Compound, Symmetry, Functional, Lowest optical phonon at the zone centre (negative if imaginary) [cm⁻¹]
Al5NP4, "Imm2, orthorhombic", PET-OMAD-S (machine-learned potential), 103.1